First-principles data

At the LAK on r2SCAN geometries level, a hydroxyl's H at an O vacancy holding two H (charge +2) in amorphous 3:1:2 indium-gallium-zinc oxide (remark: such values missed their lab check, which had only other elements; a learned potential made the glass; some sites include a lasting rearrangement of the glass) shows an absolute ²H quadrupole coupling constant C_Q, averaged over 5 sites of 0.224 MHz, a min abs(C_Q) for ²H over 5 sites of 0.136 MHz, a maximum magnitude of the ²H quadrupolar coupling constant C_Q over 5 sites of 0.304 MHz and a ²H NQCC (C_Q) magnitude scatter (1σ, N = 5 sites) of 0.068 MHz.

According to LAK on r2SCAN geometries, a hydroxyl's H at interstitial H (charge +1) in low-density amorphous InGaZnO$_4$ (4.75 g/cm³) (remark: such values missed their lab check, which had only other elements; a learned potential made the glass; some sites aren't minima in HSE06; some sites include a lasting rearrangement of the glass) has a ²H quadrupole coupling e²qQ/h (C_Q), average magnitude over the 3 sites with the H-bearing O bonded to 2 In and 1 Ga of 0.235 MHz, a ²H quadrupole coupling e²qQ/h (C_Q), average magnitude over the 3 sites with the H-bearing O bonded to 2 In and 1 Zn of 0.280 MHz, a size of the quadrupole coupling C_Q of ²H (mean over the 3 sites where its O is bonded to 3 In) of 0.244 MHz, a ²H quadrupole coupling e²qQ/h (C_Q), average magnitude over the 3 sites with the H-bearing O bonded to 1 In and 1 Ga of 0.281 MHz, a size of the quadrupole coupling C_Q of ²H (mean over the 3 sites where its O is bonded to 1 In, 1 Ga and 1 Zn) of 0.257 MHz and a ²H quadrupole coupling e²qQ/h (C_Q), average magnitude over the 7 sites with the H-bearing O bonded to 1 In and 2 Zn of 0.239 MHz.